According to rev-vdW-DF2//r2SCAN+rVV10, the reaction O-H* + Ru(chd)(CO)3 → O-Ru(CO)3(chd·H)* (Ru(chd)(CO)3 = tricarbonyl(1,3-cyclohexadiene)ruthenium) at a full inhibitor layer of acetic acid (bound by AcOH + OH* → C2H3O2* + H2O; 0.7 per nm²) on methylated amorphous SiO2 with 2.8 Si-CH3/nm² and 1.4 OH/nm² (model of SiOCH) (1.45 nm² supercell) (remark: not checked against measurements; a higher saddle may lie on the way; an unconfirmed saddle; one patch of a glass that a learned potential made; the slab may have a lower form) has an ETS relative to the separated reactants of 2.29 eV, an activation energy from the adsorbed state of 2.79 eV and an increase in TS energy caused by the inhibitor, relative to the uninhibited surface, each at its best site of 1.63 eV.
At the r2SCAN+rVV10 level, the reaction SiH2(NEt2)2 → SiH2(NEt2)* + NEt2* (SiH2(NEt2)2 = bis(diethylamino)silane) at a full inhibitor layer of (dimethylamino)trimethylsilane (bound by SiMe3(NMe2) → SiC5H14N* + ½ H2; 2.0 per nm²) on bare W(110) surface (1.48 nm² supercell) (remark: not checked against measurements; other bonds change too; the inhibitors move aside, over an unknown barrier; the top may be a constrained point on the way into the layer) shows an ETS relative to the separated reactants of -0.39 eV and an increase in TS energy caused by the inhibitor, relative to the uninhibited surface, each at its best site of 3.27 eV.
According to r2SCAN+rVV10, the reaction Ru(cymene)(chd) → C16H21Ru* + H* (by C-H scission; Ru(cymene)(chd) = (1,3-cyclohexadiene)(p-cymene)ruthenium) at a full inhibitor layer of aniline (bound by aniline → C6H6N* + ½ H2; 1.9 per nm²), less one molecule per cell, on bare Ru(0001) surface (1.57 nm² supercell) (remark: not checked against measurements; a higher saddle may lie on the way) has an ETS relative to the separated reactants of -2.28 eV and an increase in TS energy caused by the inhibitor, relative to the uninhibited surface, each at its best site of 0.09 eV.